Simulation summary

formula & space group & system & theory & remark & result \\
\hline
TaN & P-62m & Co migration by the vacancy mechanism, on Ta's site, paired with a vacancy of Ta & r²SCAN & not checked against measurements; a lower path may be missing; activation energies built on it missed their lab check & energy barrier for migration parallel to [001] 3.51 eV; maximum saddle-point energy of the dopant-moving jumps, with the lowest dopant–vacancy pair as zero 1.01 eV \\
NH2* + O* → NH* + OH* reaction on the (131) facet of C54-phase TiSi2 (Si/Ti-terminated, a < b < c) & - & - & harmonic transition-state theory on optB88-vdW//rev-vdW-DF2 & the same calculation in rev-vdW-DF2 missed its lab check on barriers; a much lower path may exist & log10 of the forward rate constant in s⁻¹ at 200 °C, per site at unit coverages -0.8; log10 of the forward rate constant in s⁻¹ at 300 °C, per site at unit coverages 1.6; log10 of the forward rate constant in s⁻¹ at 400 °C, per site at unit coverages 3.4; 300 °C reverse rate constant per site at unit coverages, log10(k/s⁻¹) 1.8 \\
amorphous 2:3:1 indium-gallium-zinc oxide & - & In atom (bonded to 5 O; 3.37 Å from the defect) at an O vacancy holding two H (charge 0; as two H on metals; the missing O was bonded to 2 In and 2 Ga; nearest metals Ga at 2.2 Å, In at 2.3 Å, In at 2.4 Å, Ga at 2.5 Å and In at 3.4 Å) & LAK on r²SCAN geometries & such values missed their lab check, which had only other elements; a learned potential made the glass & nuclear quadrupole interaction constant C_Q(¹¹⁵In) 233 MHz \\
gaseous Pt(O2CH)2 & - & name: bis(formato)platinum & G0W0@ωB97X-D3(BJ)//ωB97X-D3(BJ) & not checked against measurements & E_B of occupied level 1 (numbered from the HOMO, degenerate levels grouped) 9.6 eV; E_B of occupied level 2 (numbered from the HOMO, degenerate levels grouped) 9.6 eV; E_B of occupied level 3 (numbered from the HOMO, degenerate levels grouped) 10.0 eV; E_B of occupied level 4 (numbered from the HOMO, degenerate levels grouped) 10.6 eV; E_B of occupied level 5 (numbered from the HOMO, degenerate levels grouped) 12.0 eV; E_B of occupied level 6 (numbered from the HOMO, degenerate levels grouped) 12.2 eV \\
bilayer of SnSSe (Se-Sn-S from the bottom) on SnSSe (S-Sn-Se from the bottom) in AbC CaB stacking & - & anion positions in capital letters, lowest atomic plane first & HSE06-D3(BJ) on r²SCAN+rVV10 geometries & not checked against measurements; sensitive to the layer spacing, which this method didn't relax & interlayer sliding energy measured from the AbC AbC registry 123.68 meV per unit cell \\
zinc-blende BP & F-43m & Sn on B's site, charge +1 & r²SCAN + T-matrix & not checked against measurements & frequency of the lowest phonon-scattering resonance, sharp or broad, determined from scattering phase shifts 3.7 THz \\
SiI2(CH3)2* fragmentation step giving SiI2CH3* + CH3* on an Cu(111) slab & - & - & RPBE//rev-vdW-DF2 & the path may rise further; only an estimate, as no saddle converged; further bonds break past the saddle; the top lies below the separated reactants or products & E_TS − E(gas-phase reactant) 1.08 eV \\
In2O3 (amorphous) & - & O atom (of a hydroxyl; neighbours In at 2.14 Å (which has 5 O), In at 2.27 Å (6 O), In at 2.42 Å (6 O); H at 1.015 Å; 1.02 Å from the defect) at interstitial H (charge +1; as a hydroxyl; nearest metals In at 2.5 Å, In at 2.6 Å, In at 2.7 Å, In at 2.8 Å and In at 2.9 Å) & r²SCAN with half a core hole & such values missed their lab check; a learned potential made the glass & O K-edge onset energy relative to that of the same atom in the defect-free cell 1.81 eV; change in oxygen K-edge X-ray absorption centroid energy from that of the same atom without the defect 1.68 eV \\
W & Im-3m & Fe on W's site at the ⟨100⟩ edge dislocation, Burgers vector ⟨100⟩, line along ⟨011⟩, glide plane (011), one defect per 8.9 Å of line & GGA-PBEsol & - & d_NN(Fe) at the dislocation core 2.45 Å; Löwdin charge on Fe at the dislocation core 0.33 e; distance from the dislocation core center to the most stable site 1.8 Å; percentage excess in Voronoi volume at its preferred site in the pristine core -5.7 % \\
GaP (gallium phosphide) & - & interstitial C atom, charge state +1, 1 unpaired electron & GGA-PBEsol & from a small supercell, whose images affect the defect strongly & on-site force constant of C along the softest direction 2.8 eV/Å²; intermediate principal on-site spring constant k_mid of carbon 20.9 eV/Å²; C self-force constant along the stiffest principal axis 31.8 eV/Å² \\
surface reaction HCOOH(ad) → HCOO(ad) + H(ad) on ethylbenzene-modified Ru(10-15) (1.8 molecules nm⁻²) & - & 1.69 nm² cell, PhEt: ethylbenzene & harmonic transition-state theory on r²SCAN+rVV10//rev-vdW-DF2 & the same calculation in rev-vdW-DF2 missed its lab check on clean surfaces' barriers; any barrier to entering the layer is left out & log10 of the probability of reaction per impinging gas molecule at 300 °C, provided the layer does not block it 0.0 \\
Mn atom dissolved interstitially in amorphous InGaZnO4 & - & net charge +3, mean of the cells & r²SCAN & a learned potential made the glass & Bader charge of manganese (Mn) at the beginning of the diffusion hop 1.78 e; total spin magnetic moment at the initial NEB endpoint 4 Bohr magnetons; d_min(Mn–X), X = any atom, migration initial state 1.87 Å; distortion energy of the amorphous matrix in the initial state of migration 5.19 eV \\
amorphous 2:1:2 indium-gallium-zinc oxide & - & O atom (bonded to 3 In and 1 Zn; 2.47 Å from the defect) at interstitial H (charge -1; as a hydroxyl; nearest metals In at 2.6 Å, In at 2.6 Å, Zn at 2.8 Å, In at 2.9 Å and Zn at 3.1 Å) & r²SCAN & not checked against measurements; a learned potential made the glass; it may ionize in a larger cell; metals trap two of the electrons, and in HSE06 such forms are almost never as stable as charge +1; without the cell's charged background, about 0.2 eV higher per unit of positive charge; with the core hole its sign may differ & initial-state O 1s core-level binding energy shift relative to the O average in the defect-free film -0.48 eV; O 1s binding energy shift in the initial-state approximation, relative to the same atom without the defect 0.06 eV \\
alpha-Al2O3 & R-3c & interstitial Fe, charge +1, 3 unpaired electrons, no free-carrier scattering, averaged over directions & r²SCAN + T-matrix and Boltzmann transport & this method missed its lab check on dopants that give free carriers; the defect's scattering is probably a little low; leaves out scattering by the defect's spin or reorientation & lattice thermal conductivity κ_L (300 K, 1e17 defects/cm³) 39.5 W/m·K; lattice thermal conductivity at 300 K for a defect concentration of 1 × 10¹⁸ cm⁻³ 39.3 W/m·K; κ_L at 300 K with 1 × 10¹⁹ defects/cm³ 37.5 W/m·K; phononic thermal conductivity at 300 K with 1 × 10²⁰ defects per cubic centimeter 28.1 W/m·K; phononic thermal conductivity at 300 K with 1 × 10²¹ defects per cubic centimetre 13.4 W/m·K \\
VSi2 (vanadium silicide) & No. 180 & B substituting for Si & GGA-PBEsol & not checked against measurements & E_f − E_f,min for B sites, Si-rich limit bounded by zero native defect formation energy 1.19 eV \\
HfO2 (hafnium oxide) & No. 29 & pair made of C substituting for O and Ta substituting for Hf, charge 0, spin 1/2, on the O site with 3 Hf at a mean 2.10 Å, about C1 symmetry, nucleus: O with 3 Hf at 2.03 to 2.13 Å, 2.91 Å from the atom with the most spin & r²SCAN on HSE06 geometries & this charge is never the stable one; the electron may be partly the host's own & ¹⁷O quadrupolar coupling constant C_Q 1.66 MHz; Voronoi spin population of the atom 0.017 electrons \\